According to HSE, Al5CuFeLa (space group Imm2) has a bulk modulus B_0 of 93 GPa.
According to LAK, Sn4Pd2Sc3 (space group P-6) has an average DOS within approximately ±0.2 eV of the Fermi level of 0.642 states/eV per atom.
At the r2SCAN+D3(BJ) level, C4H20Cl6Ir2O6 (space group P-1) (-1.5% uniaxial strain along [100]) (remark: doubtful) shows an electron band mass of 3.85 m₀.
According to r²SCAN, MoZr5 (space group Cmmm) (at 16 GPa) has an average DOS within approximately ±0.2 eV of the Fermi level of 1.132 states/eV per atom.